Within DFT-r2SCAN, Ni7SiAl8 in Fd-3m (far pair) is found to have a DOS near EF (about ±0.4 eV) of 0.322 states/eV per atom and a pair association energy (negative favors association) of 0.421 eV.
Neutral indium on the iridium site (In_Ir) in Ti2Ir2In in P4/mbm (calculated in a cell of 40 atoms) was studied in DFT-PBEsol, where its DOS near EF (about ±0.4 eV) equals 0.585 states/eV per atom.
Neutral hafnium on the cobalt site (Hf_Co) (9-fold site) in HfCoAl in P31m (calculated in a cell of 27 atoms) was studied in DFT-r2SCAN, where its DOS near EF (about ±0.4 eV) equals 0.613 states/eV per atom.
BaPd6Ge4 in P-6m2 was studied in OFR2, where its DOS near EF (about ±0.4 eV) equals 0.435 states/eV per atom.
Within DFT-HSE06, neutral iridium on the tantalum site (Ir_Ta) in Ta2IrAl3 in P63/mmc (calculated in a cell of 36 atoms) is found to have a DOS near EF (about ±0.4 eV) of 0.377 states/eV per atom.
Within DFT-HSE06, V substituting for W in WRh3 in P63/mmc (1 in 6) is found to have a DOS near EF (about ±0.4 eV) of 0.529 states/eV per atom.
Within DFT-HSE06, Ti11PdIr4 in Cc (long dopant–dopant distance) is found to have a DOS near EF (about ±0.4 eV) of 0.788 states/eV per atom.
Within r²SCAN+SOC, a neutral palladium vacancy defect (Vac_Pd) in CaPd2Sn in Pmmn (calculated in a cell of 32 atoms) is found to have a DOS near EF (about ±0.4 eV) of 0.410 states/eV per atom.
Mo substituting for Si in FeSi2 in P4/mmm (1 in 16) was studied in DFT-PBEsol, where its DOS near EF (about ±0.4 eV) equals 0.493 states/eV per atom.
Within DFT-r2SCAN, oxygen substituting for nitrogen (O_N) (site 2 of 6) in HfZrTi4N6 in P3m1 (1 in every 24 substituted) is found to have a DOS near EF (about ±0.4 eV) of 0.393 states/eV per atom.
A neutral titanium vacancy defect (Vac_Ti) (site 3 of 3) in Ti5MoZn4 in P4/mmm (calculated in a cell of 40 atoms) was studied in DFT-r2SCAN, where its DOS near EF (about ±0.4 eV) equals 0.827 states/eV per atom.
Within DFT-PBEsol, nitrogen substituting for boron (N_B) in WC-type RuB (with 25% nitrogen) is found to have a DOS near EF (about ±0.4 eV) of 0.420 states/eV per atom.
Within r²SCAN+D3(BJ)-ATM, Fr2KCdF6 in I4/m (remark: doubtful: the average over energy may be far from the value at the Fermi level itself, and can even change the other way) is found to have a DOS near EF (about ±0.4 eV) of 0.570 states/eV per atom.
Phosphorus substituting for arsenic (P_As) in BaInAs in Pnma (with 25% phosphorus) was studied in vdW-DF2, where its DOS near EF (about ±0.4 eV) equals 0.210 states/eV per atom.
Yttrium substituting for tin (Y_Sn) in Cu3Au-type Pt3Sn (1 in every 8 substituted) was studied in DFT-HSE06, where its DOS near EF (about ±0.4 eV) equals 0.292 states/eV per atom.
Within r²SCAN+SOC, neutral palladium on the silver site (Pd_Ag) in PtPdAgAl in P4mm (calculated in a cell of 32 atoms) is found to have a DOS near EF (about ±0.4 eV) of 0.277 states/eV per atom.
Within rVV10, a neutral palladium vacancy defect (Vac_Pd) in PdAuO2 in P63/mmc (calculated in a cell of 32 atoms) is found to have a DOS near EF (about ±0.4 eV) of 0.507 states/eV per atom.
Within BEEF-vdW, Mo2ZnO4 in P-1 is found to have a DOS near EF (about ±0.4 eV) of 0.340 states/eV per atom.
A neutral sulfur vacancy defect (Vac_S) (site 4 of 4) in Hf2ZrTaS8 in P2/m (calculated in a cell of 24 atoms) was studied in GAM, where its DOS near EF (about ±0.4 eV) equals 0.264 states/eV per atom.
Within DFT-r2SCAN, TaZrS4 in P2/m is found to have a DOS near EF (about ±0.4 eV) of 0.376 states/eV per atom.
Within DFT-PBEsol, Au substituting for Pt in BaMgPt2Zn in I-4m2 (1 in 10) is found to have a DOS near EF (about ±0.4 eV) of 0.377 states/eV per atom.
Within DFT-HSE06, W3Si4 in I4/mmm is found to have a DOS near EF (about ±0.4 eV) of 0.164 states/eV per atom.
hexagonal NdH3O3 was studied in DFT-r2SCAN, where its DOS near EF (about ±0.4 eV) equals 0.398 states/eV per atom, its spin polarization near the Fermi level equals 100 % and its maximum local spin moment equals 2.950 μ_B.
Within mBEEF, ZrNbFe4 in F-43m is found to have a DOS near EF (about ±0.4 eV) of 0.857 states/eV per atom, a spin polarization near the Fermi level of -20.79 % and a maximum local spin moment of 1.993 μ_B.
The neutral nitrogen interstitial (N_i) in HfWZn4 in F-43m (calculated in a cell of 24 atoms) was studied in mTASK, where its DOS near EF (about ±0.4 eV) equals 0.330 states/eV per atom.
Ba2AuCuAs2 in P-6m2 was studied in rev-vdW-DF2, where its DOS near EF (about ±0.4 eV) equals 0.168 states/eV per atom.
SrRuFeGe2 in I-4m2 was studied in DFT-HSE06, where its DOS near EF (about ±0.4 eV) equals 0.303 states/eV per atom, its spin polarization near the Fermi level equals 19.28 % and its maximum local spin moment equals 3.027 μ_B.
W substituting for Ti in ScTiNi4Al2 in P4/mmm (1 in 4) was studied in DFT-HSE06, where its DOS near EF (about ±0.4 eV) equals 0.436 states/eV per atom.
Within DFT-PBEsol, W4Re3MoSn4 in Amm2 is found to have a DOS near EF (about ±0.4 eV) of 0.418 states/eV per atom, a shear modulus (VRH average) of 88.12 GPa, a polycrystalline Young's modulus (Hill) of 225.9 GPa, a maximum zone-centre phonon frequency ω_max of the modelled cell of 239.5 1/cm, an enthalpy of mixing ΔH_mix from the I4/mmm end members WMoSn and WReSn of -8.060 meV atom⁻¹ and a Hill-averaged Poisson ratio of 0.282.
The neutral aluminum self-interstitial (Al_i) in LaRuPd2Al4 in R-3m (calculated in a cell of 32 atoms) was studied in HSE12s, where its DOS near EF (about ±0.4 eV) equals 0.348 states/eV per atom.
Within DFT-r2SCAN, a neutral gallium vacancy defect (Vac_Ga) in Ti3Pt2Ga in P4/mmm (calculated in a cell of 24 atoms) is found to have a DOS near EF (about ±0.4 eV) of 0.965 states/eV per atom.
Within DFT-PBEsol, Pb substituting for Ag in Pt2AgB in P21/m (1 in 8) is found to have a DOS near EF (about ±0.4 eV) of 0.284 states/eV per atom.